First-principles data

| Crystal | Space group | Case | Theory | Result |
|---|---|---|---|---|
| TlGa2I3 (21-2) | P2_1/m, monoclinic | - | r²SCAN+rVV10 | surface energy per unit area 0.3 J/m2 |
| Ta4V5CrGe2 | Amm2, orthorhombic | - | r²SCAN | net magnetization 0.0 μ_B/atom |
| LiVO3 | P21 | - | a fit to the RPA's screening (on r²SCAN's bands) | range-separation parameter of the model dielectric function 1.27 Å⁻¹ |
| ScVCoB6 (210) | Pmma, orthorhombic | NSP calculation | r²SCAN | surface energy per unit area 2.4 J/m2 |
| Ni3ZnAlGe5 | Immm, orthorhombic | - | r²SCAN | net magnetization 0.0 μ_B/atom |
| Sn4W7S14Cl8 | P3, trigonal | - | HSE06 | calculated E_gap 2.2 eV |
| Bi2FeScO6 | Pc, monoclinic | - | r²SCAN+U | bulk modulus B_0 94 GPa |
| CdAs (100) | Pbca, orthorhombic | - | r²SCAN | surface energy per unit area 0.5 J/m2 |
| Tl4Zr3Te8 | P4_132, cubic | temperature: 300 | r²SCAN+rVV10 | c-axis lattice thermal conductivity at room temperature from the Boltzmann transport equation with r2SCAN 0.42 W/(m·K) |
| KTmSe2 | R-3m, rhombohedral | - | r²SCAN+rVV10 | volume per atom 28 Å^3/atom |
| MnCoP4 (101) | P2_12_12, orthorhombic | NSP calculation | r²SCAN | vacuum work function 4.9 eV |
| CaInGaO4 | P2_1/c, monoclinic | - | HSE06 | calculated E_gap 4.2 eV |
| BaSr2UO6 | Pc, monoclinic | - | HSE06 | calculated E_gap 4.2 eV |
| Li2LaAlSe4 (101) | I-42m, tetragonal | - | r²SCAN | surface energy per unit area 0.5 J/m2 |
| V3Co3O | Fd-3m, cubic | - | r²SCAN | net magnetization 1.1 μ_B/atom |
| Mg2PtGa | F-43m | - | r²SCAN | polarization contrast in reflectance at 633 nm 0 points |